{"formula": "pristine W(110)", "case": "(cyclopentadienyl)tris(dimethylamido)hafnium adsorbed on a full inhibitor layer of hexafluoroacetylacetone (enol) (bound by Hhfac → C5HO2F6* + ½ H2; 2.0 per nm²), 1.48 nm² supercell", "xc": "r2SCAN+rVV10", "closest H···W contact, H of the molecule to W of the surface [Å]": 2.40, "vertical distance of the precursor's Hf above the undisturbed layer's highest heavy atom [Å]": 2.0, "Bader net charge of the adsorbate [e]": 0.25}